First-principles data

Compound, Symmetry, Case, Theory, Remark, Result
beta-tellurium(VI) oxide, -, ε_biax = -1% in the (0001) plane, PBEsol, -, elastic strain energy 1.256 meV/atom; mean in-plane stress (negative in compression) -1.363 GPa
Ta4Nb4MnFe, Cmmm, +2.4% uniaxial strain parallel to [010], PBEsol, doubtful, elastic strain energy 7.444 meV/atom
rutile-type zirconium(IV) oxide, P42/mnm, "biaxially strained by +3% in the (001) plane, cell otherwise fixed", PET-MAD-S 1.6 (machine-learned potential), -, elastic strain energy 28.33 meV/atom; mean in-plane stress (negative in compression) 10.90 GPa
SiGe9, I-4m2, "ε = +1.6% along [110], all other strain components zero", LDA, -, elastic strain energy 2.259 meV/atom; applied uniaxial stress (σ > 0 for tension) 2.080 GPa
InGa2N3, Imm2, ε_biax = -1% in the (100) plane, GFN1-xTB (tight binding), -, elastic strain energy 1.582 meV/atom; mean in-plane stress (negative in compression) -1.808 GPa
GeSi2, Imma, +1% uniaxial strain parallel to [010], Tersoff (force field), -, elastic strain energy 0.927 meV/atom; applied uniaxial stress (σ > 0 for tension) 1.436 GPa
Ge5Si3, Pm, +2.4% biaxial strain in the (001) plane, GFN1-xTB (tight binding), -, elastic strain energy 11.63 meV/atom; mean in-plane stress (negative in compression) 3.178 GPa
Ga4BAs5, I-4m2, -2% uniaxial strain parallel to [100], r2SCAN, -, elastic strain energy 3.733 meV/atom; applied uniaxial stress (σ > 0 for tension) -2.920 GPa
strontium carbonate (SrCO3), R3m, -1% uniaxial strain parallel to [1-100], PBEsol, -, elastic strain energy 0.488 meV/atom; applied uniaxial stress (σ > 0 for tension) -1.227 GPa
CsRbAgSb, Ama2, ε_biax = +3% in the (001) plane, PBEsol, -, elastic strain energy 7.458 meV/atom; mean in-plane stress (negative in compression) 0.990 GPa
MnCo2Ga3, P4/mmm, -3.6% biaxial strain in the (110) plane, PET-OMat-S (machine-learned potential), -, elastic strain energy 26.05 meV/atom; mean in-plane stress (negative in compression) -10.02 GPa
CaCd2Zn2Te5, R3m, "ε = +1.5% along [0001], all other strain components zero", r2SCAN+rVV10, -, elastic strain energy 1.813 meV/atom; applied uniaxial stress (σ > 0 for tension) 1.145 GPa
beryllium telluride (BeTe), P42/mnm, "ε = +2% along [110], all other strain components zero", r2SCAN+D4, -, elastic strain energy 2.418 meV/atom; applied uniaxial stress (σ > 0 for tension) 1.646 GPa
Ba5Ta4O15, P-3m1, -0.8% uniaxial strain parallel to [1-100], r2SCAN, -, elastic strain energy 0.596 meV/atom; applied uniaxial stress (σ > 0 for tension) -1.671 GPa
In3Al2P2As3, R3m, ε_biax = +1% in the (0001) plane, PET-OMat-S+D3(BJ) (machine-learned potential), -, elastic strain energy 2.017 meV/atom; mean in-plane stress (negative in compression) 1.292 GPa
trirutile MgBi2O6, -, ε_biax = -0.5% in the (001) plane, r2SCAN, -, elastic strain energy 0.452 meV/atom; mean in-plane stress (negative in compression) -1.136 GPa
Al4NAs3, Amm2, ε_biax = +1% in the (010) plane, r2SCAN-L, -, elastic strain energy 1.760 meV/atom; mean in-plane stress (negative in compression) 1.581 GPa
ScGaAlN3, P3m1, ε_biax = +0.75% in the (0001) plane, r2SCAN, -, elastic strain energy 1.890 meV/atom; mean in-plane stress (negative in compression) 4.329 GPa
rocksalt burnt lime, -, ε_biax = -3% in the (111) plane, r2SCAN, -, elastic strain energy 21.26 meV/atom; mean in-plane stress (negative in compression) -8.225 GPa
Al2In2PAsSb2, Fmm2, +2% uniaxial strain along [100], r2SCAN+D3(BJ), -, elastic strain energy 2.918 meV/atom; applied uniaxial stress (σ > 0 for tension) 1.677 GPa
MgZn3S4, P-43m, ε_biax = -1.5% in the (001) plane, OFR2, -, elastic strain energy 2.100 meV/atom; mean in-plane stress (negative in compression) -1.440 GPa
Cu3Au-type Pt3In, -, +3.6% uniaxial strain parallel to [001], PET-OMat-S (machine-learned potential), -, elastic strain energy 7.184 meV/atom; applied uniaxial stress (σ > 0 for tension) 4.150 GPa
HfSiO4, I41/amd, -1% biaxial strain in the (110) plane, SevenNet-l3i5 (machine-learned potential), -, elastic strain energy 2.177 meV/atom; mean in-plane stress (negative in compression) -3.186 GPa
In6WO12, R-3, -2.4% uniaxial strain parallel to [0001], SevenNet-0 (machine-learned potential), -, elastic strain energy 3.889 meV/atom; applied uniaxial stress (σ > 0 for tension) -4.073 GPa
B2PAs, P-4m2, ε_biax = -0.75% in the (100) plane, GFN1-xTB (tight binding), -, elastic strain energy 1.721 meV/atom; mean in-plane stress (negative in compression) -2.974 GPa
fluorite calcium difluoride, -, +1.12% shear deformation between [110] and [001], SCAN, -, elastic strain energy 0.188 meV/atom; τ 0.405 GPa
cadmoselite (cadmium(II) selenide), -, ε_biax = -0.5% in the (10-10) plane, bond-order (force field), -, elastic strain energy 0.306 meV/atom; mean in-plane stress (negative in compression) -0.409 GPa
dreyerite (bismuth vanadium tetraoxide), -, "biaxially strained by +2.25% in the (001) plane, cell otherwise fixed", vdW-DF-cx, -, elastic strain energy 10.00 meV/atom; mean in-plane stress (negative in compression) 4.431 GPa
hexagonal close-packed titanium, -, "ε = +2% along [0001], all other strain components zero", PET-MAD-S 1.6 (machine-learned potential), -, elastic strain energy 3.919 meV/atom; applied uniaxial stress (σ > 0 for tension) 3.528 GPa
K3HCl2, P-3m1, +1.5% uniaxial strain parallel to [11-20], r2SCAN, -, elastic strain energy 0.398 meV/atom; applied uniaxial stress (σ > 0 for tension) 0.297 GPa
BaAlGaB2O7, R3, +2.4% uniaxial strain parallel to [11-20], r2SCAN+D4, -, elastic strain energy 2.583 meV/atom; applied uniaxial stress (σ > 0 for tension) 2.825 GPa
layered hexagonal MgMoN2, -, -0.8% uniaxial strain parallel to [11-20], PET-OMat-S+D3(BJ) (machine-learned potential), -, elastic strain energy 1.086 meV/atom; applied uniaxial stress (σ > 0 for tension) -4.431 GPa